Relaxed structures from a DFT study of the gas-phase protolysis Ru(OH)2Cl2 + H2O → Ru(OH)3Cl + HCl

They can include metastable forms and fragments. Learned potentials proposed many of the starting structures.

A free molecule (2 Cl, 2 H, 2 O and 1 Ru atoms, singlet), relaxed in ωB97X-D3(BJ):
7
pbc="F F F"
Ru 0.39 0.19 -0.352
Cl 1.753 -1.047 -1.526
Cl -0.702 -1.472 0.671
O 0.932 0.902 1.217
H 0.637 0.345 1.962
O -1.126 0.828 -1.098
H -1.883 0.254 -0.873

A free molecule (1 Cl, 3 H, 3 O and 1 Ru atoms, singlet), relaxed in ωB97X-D3(BJ):
8
pbc="F F F"
Ru -0.007 0.505 -0.174
Cl 0.025 -1.618 0.559
O 1.124 1.083 1.129
H 1.39 0.353 1.716
O 0.653 0.062 -1.81
H 0.812 -0.896 -1.88
O -1.805 0.667 0.057
H -2.192 -0.156 0.404

The reactants' complex (2 Cl, 4 H, 3 O and 1 Ru atoms, singlet), relaxed in ωB97X-D3(BJ):
10
pbc="F F F"
Ru -0.102 -0.365 0.057
Cl 1.069 -1.709 -1.241
Cl -0.777 -1.988 1.513
O 0.706 0.551 1.401
H 0.612 0.038 2.225
O -1.826 0.012 -0.326
H -2.386 -0.613 0.175
O 0.524 1.278 -1.224
H 1.055 1.885 -0.685
H 1.124 0.912 -1.894
